{"compound": "solid Re(C12H21N2)O3 (C12H21N2 has SMILES Cc1c(C(C)(C)C)n[n-]c1C(C)(C)C)", "system": "molecular crystal, space group P21/c, Z = 4 in the primitive cell", "method": "rev-vdW-DF2", "average Re-O bond distance [angstrom]": 1.738, "average Re-N bond distance [angstrom]": 2.079, "shortest non-bonded C...H distance between molecules [angstrom]": 2.69, "shortest non-bonded O...N distance between molecules [angstrom]": 2.98, "shortest intermolecular H···H distance [angstrom]": 2.25, "shortest intermolecular Re···Re distance [angstrom]": 3.94}
{"compound": "Ti at the Σ9 (221)[1-10] symmetric tilt grain boundary in bcc W", "system": "1.11 solute atoms per nm²", "method": "DFT-PBEsol", "remark": "the same calculation in r2SCAN missed its lab check", "ΔE_seg of the lowest-energy segregation site vs. the most stable bulk W site (negative = favourable) [eV]": -0.09}
{"compound": "monoclinic HfO₂", "space_group": "P2₁/c", "system": "In(Hf)-Lu(Hf) pair, charge -1, spin 1/2, about C1 symmetry, nucleus: Lu with 7 O at 2.15 to 2.30 Å, part of the defect, 2.23 Å from the atom with the most spin", "method": "r²SCAN on HSE06 geometries", "remark": "this charge is never the stable one", "spin density integrated over the atom's Voronoi cell [electrons]": 0.008}
{"compound": "Zn₂SiO₄ (amorphous)", "system": "reaction Si-O + H2 → Si-H + H-O of one molecule with one Si-O bond, at one 1.62 Å bond picked for a low transition state, with the attacked Si bonded to 4 O, and the leaving O to 1 Si and 2 Zn at angles of 120° and 141° to the bond, at the transition state", "method": "r²SCAN+rVV10", "remark": "a learned potential made the glass; other bonds change too; reducing the cations instead may be far more favourable; the attacked bond doesn't fully break", "distance between the attacked Si and the leaving O [angstrom]": 1.69, "Si···H separation of the attacked centre and the guest molecule's attacking atom [angstrom]": 2.36, "distance of the transferred hydrogen from the incoming molecule's attacking hydrogen [angstrom]": 1.84, "distance of the transferred hydrogen atom from the leaving oxygen atom [angstrom]": 0.99}
{"compound": "amorphous oxide of In and Zn in the atomic ratio 1:2", "system": "O atom (bonded to 4 Zn; 3.92 Å from the defect) at an O vacancy (charge +2; the missing O was bonded to 1 In and 3 Zn; nearest metals Zn at 1.9 Å, Zn at 2.3 Å, In at 2.3 Å, Zn at 2.6 Å and Zn at 2.9 Å)", "method": "DFT-r2SCAN", "remark": "such values missed their lab check; a learned potential made the glass", "C_Q(¹⁷O) [MHz]": 1.28, "electric field gradient asymmetry parameter": 0.35}
{"compound": "Mo₂N thermal ALD using MoOCl₄ as the first precursor and N₂H₄ as the second, on the Mo/N-terminated β-Mo₂N(001) substrate", "system": "doses: 10 Pa for 2 s then 100 Pa for 10 s, with 5 s purges", "method": "a mean-field microkinetic model on RPBE//rev-vdW-DF2 (worse than guessing on published processes)", "remark": "this model missed its lab check; the model lacks some of a nitride's states, so a lack of growth may be false; saturation is unsure, as dense layers rebuild the surface; no growth of Mo2N, with solid MoCl2 favoured; that may be false, as this functional puts deposition too far uphill", "net Mo GPC at 100 °C [atoms/nm²]": 0.00, "net N GPC at 100 °C [atoms/nm²]": 0.00, "net Mo GPC at 200 °C [atoms/nm²]": 0.00, "net N GPC at 200 °C [atoms/nm²]": 0.00}
{"compound": "Zn(C₂H₅)₂* dissociation into Zn(C₂H₅)* and C₂H₅* on Zn-precovered Ru(0001) (15.7 Zn/nm²)", "system": "simulation cell of 1.02 nm² in the surface plane", "method": "harmonic transition-state theory on RPBE//rev-vdW-DF2", "remark": "may be too fast, as any rise to the separated fragments isn't counted", "log10 of the reactive uptake coefficient per gas-surface collision at T = 300 °C": -11.3}
{"compound": "Ca-doped Σ9 (114)[11̄0] symmetric tilt grain boundary in bcc Mo", "system": "0.84 nm² per solute atom", "method": "DFT-r2SCAN", "remark": "not checked against measurements", "surface segregation energy from a substitutional site in bulk Mo, solute left at its as-cleaved site (negative if bound) [eV]": -4.13}
{"compound": "Si₄₄O₆₆ model of amorphous SiOₓ with x = 1.5", "system": "one N2 molecule", "method": "PBE0-D3(BJ) on r²SCAN+rVV10 geometries", "remark": "not checked against measurements; the glass is a bond-switching model; in some cells the top is approximate, as no saddle converged, or a lower site may be missing", "activation energy for diffusion, from the most stable site to the top of the easiest path through the glass (median of 5 cells) [eV]": 1.30}
{"compound": "gas-phase protolysis NbH3Cp2 + HI → NbH2Cp2I + H2", "method": "transition-state theory with Eckart tunneling on ωB97M-V//ωB97X-D3(BJ)", "remark": "this method missed its lab check on rates", "base-10 logarithm of the high-pressure-limit probability of reaction per collision at 100 °C": -9.1, "base-10 logarithm of the high-pressure-limit probability of reaction per collision at 200 °C": -7.8, "base-10 logarithm of the high-pressure-limit probability of reaction per collision at 300 °C": -6.9, "base-10 logarithm of the high-pressure-limit probability of reaction per collision at 400 °C": -6.3}
{"compound": "a-InGaZnO (In:Ga:Zn = 2:1:1)", "system": "In atom (bonded to 5 O; to 6 O without the defect; 2.66 Å from the defect) at an O vacancy holding two H (charge +2; as one H on metal and a hydroxyl; the missing O was bonded to 1 In, 2 Ga and 1 Zn; nearest metals Ga at 1.7 Å, Zn at 2.0 Å, In at 2.2 Å, Ga at 2.9 Å and In at 3.8 Å)", "method": "HSE06 on r²SCAN geometries", "remark": "such values missed their lab check, which had only other elements; a learned potential made the glass", "C_Q(¹¹⁵In) [MHz]": -217}
{"compound": "reaction NH₃* + O* → NH₂* + OH* on Rh(111) precovered with 11.9 O per nm²", "system": "simulation cell of 1.01 nm² in the surface plane", "method": "r²SCAN+rVV10//rev-vdW-DF2", "remark": "not checked against measurements; the slab's lower magnetic state isn't used", "Δ_rE for separately adsorbed species [eV]": 1.02}
{"compound": "amorphous In-Ga-Zn oxide (In:Ga:Zn = 1:1:2)", "system": "O atom (of a hydroxyl; neighbours Zn at 1.94 Å (which has 4 O), Zn at 2.14 Å (5 O), Zn at 2.16 Å (4 O); H at 0.967 Å; 0.97 Å from the defect) at interstitial H (charge +1; as a hydroxyl; nearest metals Zn at 2.5 Å, Zn at 2.6 Å, Zn at 2.6 Å, Zn at 2.9 Å and Zn at 3.0 Å), 1 eV broadening, energy scale calibrated to ZnO's measured peak", "method": "LAK with a full core hole on r²SCAN geometries", "remark": "not checked against measurements; a learned potential made the glass; includes a lasting rearrangement of the glass", "O K-edge absorption cross section at the 1st of 4 peaks [Mb]": 1.54, "oxygen K-edge photoabsorption cross section at peak 2 of 4 [Mb]": 1.09, "maximum cross-section of the 3rd of 4 peaks in the O K-edge absorption spectrum [Mb]": 0.56, "O K-edge XAS intensity at the top of peak 4 of 4 (as a cross section) [Mb]": 0.52}
{"compound": "aqueous-phase scission of the Si-O linkage by OH⁻ in the Si(CH₃)(OH)₂-OSiH₃ cluster representing an organosilicate low-κ dielectric", "system": "1 extra explicit H2O, 1 M etchant, associative mechanism", "method": "DLPNO-CCSD(T)/CBS//B3LYP-D4 plus ωB97M-V/SMD solvation", "remark": "this method missed its lab check; with so few waters the separated reactants lie too high, so the etchant seems too reactive", "Gibbs free energy of the reactant complex relative to the separated reactants at 25 °C [kJ/mol]": -24.8, "activation free energy ΔG‡ from the isolated reactants to TS1 at 25 °C (H transfer with formation of the Si-O bond) [kJ/mol]": 31.2, "relative Gibbs energy of the intermediate adduct (25 °C, separated reactants taken as zero) [kJ/mol]": 0.8, "Gibbs free energy of TS2 (Si–O bond cleavage) relative to the separated reactants at 25 °C [kJ/mol]": 6.8, "G(product complex) − G(separated reactants) at 25 °C [kJ/mol]": -26.0}
{"compound": "gaseous RhH(hfac)(CH3)(CO)", "system": "hfac: hexafluoroacetylacetonate", "method": "ωB97X-D3(BJ)", "remark": "a species has a lower, rearranged form", "electric dipole magnitude [D]": 1.79}
{"compound": "gaseous FeCl(CO)", "system": "name: carbonylchloroiron", "method": "binary-encounter-Bethe (BEB) theory on G0W0 levels//ωB97X-D3(BJ)", "remark": "not checked against measurements", "k_iz (Maxwellian, T_e = 2 eV) [m³/s]": 3e-16, "k_iz (Maxwellian, T_e = 3 eV) [m³/s]": 2.3e-15, "k_iz (Maxwellian, T_e = 5 eV) [m³/s]": 1.4e-14, "k_iz (Maxwellian, T_e = 10 eV) [m³/s]": 6.8e-14}
{"compound": "monoclinic ZrO₂", "space_group": "P2₁/c", "system": "Al(Zr)-N(O) pair, charge +1, spin 1/2, on the O site with 3 Zr at a mean 2.09 Å, about C1 symmetry, nucleus: Zr with 7 O at 2.01 to 2.37 Å, 2.97 Å from the atom with the most spin", "method": "DFT-HSE06", "remark": "this charge is never the stable one; the isotropic part is numerically unsure by about 3 MHz; the isotropic part lacks core polarization", "a_iso(⁹¹Zr) [MHz]": -4.53}
{"compound": "zinc-blende InP", "space_group": "F-43m", "system": "Mg on In's site next to P on In's site, charge 0, spin 1/2, about C1 symmetry, nucleus: P with 3 In at 2.56 to 2.57 Å and 1 P at 2.64 Å, with the most spin", "method": "DFT-HSE06", "remark": "the isotropic part lacks core polarization", "smallest-magnitude principal value of the ³¹P hyperfine tensor [MHz]": 680, "middle principal phosphorus-31 HFC value by magnitude [MHz]": 681, "largest-magnitude principal value of the ³¹P hyperfine tensor [MHz]": 1012}
{"compound": "a-InGaZnO₄ with 6.9 surface OH sites per nm²", "system": "band of the Ga-O stretch of OH bonded to Ga and Hf (mixed with the Hf-O stretch of OH bonded to Ga and Hf; one mode per cell) at the reacting site after the step O-HfCl3* + H2O → O-HfCl2(OH)* + HCl (earlier: HfCl4 binds at O-H and loses Cl as HCl), lateral cell size 1.2 nm²", "method": "DFT-PBEsol", "remark": "not checked against measurements; one small patch, and a learned potential made the glass; other bonds also changed, which the equation doesn't show; the product may have lower forms; less sure, as it couples to atoms that were held", "out-of-plane IR intensity per cell [km/mol]": 0.1}
{"compound": "bond scission in Si₂H₆* yielding SiH₃SiH₂* + H* on Si-terminated Mo₃Si(110) after adsorption of an additional 8.9 Si atoms nm⁻²", "system": "simulation cell of 1.35 nm² in the surface plane", "method": "harmonic transition-state theory on r²SCAN+rVV10//rev-vdW-DF2", "remark": "the same calculation in rev-vdW-DF2 missed its lab check on clean surfaces' barriers", "log10(k_f/s⁻¹) at 200 °C": 7.9, "log10(k_f/s⁻¹) at 300 °C": 8.5, "log10(k_f/s⁻¹) at 400 °C": 9.0, "base-10 logarithm of the per-site reverse rate constant in s⁻¹ at 300 °C and unit coverages": -1.2, "log10 of the reactive uptake coefficient per gas-surface collision at T = 300 °C": -2.9}
{"compound": "bare Co(0001) surface", "system": "surface Co atom (bonded to 9 Co, and to O of the adsorbate; 0.3 Å above the adsorbate-free surface's top heavy atom) beside intact adsorbed N2O, adsorbed at an areal density of 1.19/nm²", "method": "RPBE ΔSCF on r²SCAN+rVV10 geometries", "remark": "at best metastable, as a reacted form is lower; about the mean of a spin-split line", "E_B(Co 2p3/2) − E_B(substrate Co 2p3/2) [eV]": -0.06}
{"compound": "an extra Rh atom in amorphous SiOₓ with x = 1.5", "system": "Fermi level at mid-gap", "method": "PBEsol on r²SCAN geometries", "remark": "not checked against measurements; the glass is a bond-switching model; no lower charge was tried", "thermodynamically stable charge state [e]": -1}
{"compound": "HfSiO₄", "space_group": "I4₁/amd", "system": "F(O)-V(O) pair, charge 0, spin 1/2, about Cs symmetry, nucleus: Hf with 1 F at 2.06 Å and 7 O at 2.07 to 2.29 Å, 4.36 Å from the atom with the most spin", "method": "DD-PBE0 on HSE06 geometries", "remark": "hardly checked against measurements for such a metal; this charge is never the stable one; the orbital term is left out, and may be large; the isotropic part lacks core polarization", "isotropic hyperfine coupling constant of ¹⁷⁷Hf [MHz]": 17.7, "¹⁷⁷Hf dipolar HFC A_dip (A∥ = A_iso + 2A_dip) [MHz]": 1.08}
{"compound": "amorphous oxide of In and Ga in the atomic ratio 1:2", "system": "Ga atom (bonded to 4 O; to 5 O without the defect; 3.27 Å from the defect) at interstitial H (charge -1; as H on metal; nearest metals Ga at 1.5 Å, Ga at 2.8 Å, Ga at 3.0 Å, Ga at 3.3 Å and In at 3.4 Å)", "method": "HSE06 on r²SCAN geometries", "remark": "such values missed their lab check; a learned potential made the glass; usually not the lowest form at this charge", "⁷¹Ga NMR quadrupolar coupling parameter C_Q [MHz]": 14.4}